Simulation summary

transition-state theory on rev-vdW-DF2//r2SCAN+rVV10 run on clean (100)-oriented TiN surface, reaction Mo(PhEt)2 → Mo(PhEt)* + PhEt* (Mo(PhEt)2 = bis(ethylbenzene)molybdenum) at a full inhibitor layer of butanal (bound by butanal → C4H7O* + ½ H2; 5.6 per nm²), less one molecule per cell,, lateral cell area 1.78 nm², under 10 Pa of gas (remark: not checked against measurements; from a constrained structure, not a true saddle; the final products' energy is unknown; with estimated vibrations) finished: log10 of the net rate per site in s⁻¹, ignoring competing reactions (150 °C) = -93.9, log10 of the net rate per site in s⁻¹, ignoring competing reactions (250 °C) = -76.3, log10 of the net rate per site in s⁻¹, ignoring competing reactions (350 °C) = -64.3
rev-vdW-DF2 run on octafluorocyclobutane adsorbed on bare Rh(111), molecular adsorption, coverage 1.01 nm⁻² (remark: the same calculation in r2SCAN+rVV10 missed its lab check) finished: adsorption energy (negative if bound) = -0.29 eV
B2GP-PLYP-D3(BJ)//ωB97X-D3(BJ) run on gaseous Ru(CO)(PMe3), name: carbonyl(trimethylphosphine)ruthenium (remark: not checked against measurements) finished: anion vertical detachment energy = 1.34 eV
r2SCAN-D4/SMD//B3LYP-D4 with no outer waters run on Hf(OH)4(H2O)2 + C3H7NO2 = Hf(C3H6NO2)(OH)3(H2O) + 2 H2O (aqueous), ligand, in any protonation state: L-alaninate (remark: not checked against measurements, and ωB97M-V/SMD's mean absolute error on binding constants is 8.1 log units) finished: log10 of the equilibrium constant at 25 °C = 5.5
rev-vdW-DF2 on r2SCAN+rVV10 geometries run on amorphous organosilicate dielectric (SiCOH) containing one -CH3 group per silicon atom (simulated as Si22C22O33H66), one H2O molecule, site of lowest insertion energy in one supercell, nearest atom of the unperturbed glass 1.33 Å from its center, tightest contact H–O 1.87 Å (remark: not checked against measurements; the glass is a bond-switching model) finished: solution energy (from the free gas, negative if bound) = -0.51 eV
ωB97M-V/C-PCM//B3LYP-D4 run on aqueous oxidation of the Si-H bond of Si(OSiH3)(SiH3)(OH)-H (a cluster model of silicon with oxygen) by H2O2, 3 additional explicit water molecules, 1 M etchant, stepwise oxidation (remark: this method missed its lab check; in ωB97M-V/SMD it lies below a neighboring minimum, so is no barrier from that side) finished: Gibbs energy of the first transition state relative to the separated reactants (Si-O forms and H transfer, 25 °C) = 61.0 kJ/mol
LAK on r2SCAN geometries run on gallium zinc oxide (amorphous, 1 Ga per 2 Zn), O atom (bonded to 2 Ga and 2 Zn at 1.89 to 2.45 Å), pristine, quenched model 1 (remark: such values missed their lab check; a learned potential made the glass) finished: quadrupole coupling C_Q of ¹⁷O = 4.10 MHz
DFT-HSE06 run on BCLuNi (P4/nmm, no. 129), structure optimized with r2SCAN finished: product ρλ of resistivity and mean free path (constant mean free path, along a) = 23.8 ×10⁻¹⁶ Ω m², product ρλ of resistivity and mean free path (constant mean free path, along c) = 22.2 ×10⁻¹⁶ Ω m², product ρλ of resistivity and mean free path (constant mean free path, from the conductivity's mean over directions) = 23.2 ×10⁻¹⁶ Ω m²
DD-PBE0 run on N_O in amorphous In-Ga-Zn-O (In:Ga:Zn = 2:3:1), on a threefold-coordinated O site with Ga (1.83, 1.87 Å) and In (2.16 Å) neighbors in the pristine host (remark: a learned potential made the glass; not checked against measurements, and a related check on crystals missed; a single hole may be bound too weakly; one site in one model) finished: transition level below conduction band (+1/0) = 1.51 eV, transition level below conduction band (0/-1) = 1.64 eV, transition level above valence band (+1/0) = 2.03 eV, transition level above valence band (0/-1) = 1.90 eV
transition-state theory with Eckart tunneling on PBE0-D3(BJ)//ωB97X-D3(BJ) run on exchange reaction Co(CH2CHCH2)(CO)3(g) + SiH2Cl2(g) → CoH(CO)3(g) + SiHCl2CH2CHCH2(g) (remark: not checked against measurements; part of the path wasn't followed, so the barrier may be higher) finished: log10 of the rate constant in cm³ molecule⁻¹ s⁻¹ (100 °C, high-pressure limit) = -29.3, log10 of the rate constant in cm³ molecule⁻¹ s⁻¹ (200 °C, high-pressure limit) = -26.3, log10 of the rate constant in cm³ molecule⁻¹ s⁻¹ (300 °C, high-pressure limit) = -24.3, log10 of the rate constant in cm³ molecule⁻¹ s⁻¹ (400 °C, high-pressure limit) = -22.9
B2GP-PLYP-D3(BJ)//ωB97X-D3(BJ) run on electron-impact ion-pair formation from gas-phase SiCl3(NH2) yielding SiCl3⁺ and NH2⁻ (remark: not checked against measurements) finished: thermochemical threshold energy at 0 K = 11.80 eV
ωB97M(2)//PBE0-D3(BJ) run on gas-phase reaction ZrCl2(OH)2 → ZrCl2(OH) + OH (remark: not checked against measurements) finished: bond dissociation enthalpy at 298 K = 524.3 kJ/mol
PBEsol on r2SCAN+rVV10 geometries run on freestanding (101)-oriented HfO2 thin film 8 cation layers thick, cut from the ferroelectric orthorhombic Pca2_1 phase, polar along c, both faces bare (remark: not checked against measurements; it may have no barrier to the lower form; only metastable) finished: vacuum level at the polarization's positive face minus that at its negative face = -2.41 eV
transition-state theory on ωB97M-V//r2SCAN+rVV10 run on a-SiO2 with an OH site density of 4.1 sites/nm², (cyclopentadienyl)tris(dimethylamido)hafnium adsorbed on a full inhibitor layer of benzotriazole (bound by benzotriazole + OH* → C6H4N3* + H2O; 2.1 per nm²), lateral cell area 1.45 nm², under 10 Pa of gas (remark: not checked against measurements; one patch of a glass that a learned potential made; the slab has a lower form; with estimated vibrations) finished: log10 of the equilibrium fractional coverage by the intact molecule, ignoring reactions (250 °C) = -5.2
RPBE on rescaled r2SCAN geometries run on an extra N atom in amorphous WSi2, in one cell, at the most stable site, with nearby atoms Si 1.78, Si 1.80, Si 1.81, W 2.24 Å away, without zero-point energy (remark: not checked against measurements; a learned potential made the glass) finished: solution energy at the most stable site (per atom, from N2 gas) = -0.07 eV
DFT-HSE06 run on V_O near the a-Al2O3/bixbyite-In2O3(001) interface, 1.1 Å into the amorphous Al2O3 from interface 2, total charge +1, reaction: H in the O vacancy → the vacancy + H on a nearby anion (remark: one path at one site in one model; an end point may not be fully relaxed; more than one step, with one saddle converged; the path dips below its start; not checked against measurements) finished: forward barrier = 1.63 eV